Computed values

When a tantalum–yttrium defect pair (Ta_{Hf}–Y_{Hf}) in o-hafnium oxide in #29 (charge +1, spin 1/2, about C1 symmetry, nucleus: O with 3 Hf at 2.05 to 2.28 Å, 2.38 Å from the atom with the most spin) is calculated with r2SCAN on HSE06 geometries (remark: the electron may be partly the host's own; in a test radical the isotropic part was over 25% off the all-electron value), the ¹⁷O isotropic hyperfine coupling constant is -45.8 MHz and the anisotropic ¹⁷O hyperfine coupling constant b (A∥ = a + 2b) is -44.3 MHz.